formula; space group; system; method; remark; result
rhombohedral LiTaO3; R3c; structure type LiNbO3, compressive load ∥ [0001], other σij = 0; r2SCAN meta-GGA; past the first instability in r2SCAN; "compressive load per unit instantaneous area at 26% axial shortening 58.4 GPa; compressive load per unit instantaneous area at 28% axial shortening 61.6 GPa; compressive load per unit instantaneous area at 28.5% axial shortening 61.9 GPa; compressive load per unit instantaneous area at 29% axial shortening 62.7 GPa; compressive load per unit instantaneous area at 29.5% axial shortening 63.3 GPa; compressive load per unit instantaneous area at 30% axial shortening 64.6 GPa"
tetragonal P42/nmc ZrO2 with Ga substituting 6.25% of the cation sites and charge-compensating vacancies on 1.56% of the O sites; -; epitaxially strained to the (111) plane of the polar phase at -2% biaxial strain, in its own lowest-energy orientation, single Zr30Ga2O63 SQS; r2SCAN+rVV10; -; "crystal density 6.050 g/cm^3; effective polar phonon wavenumber 216 cm^-1"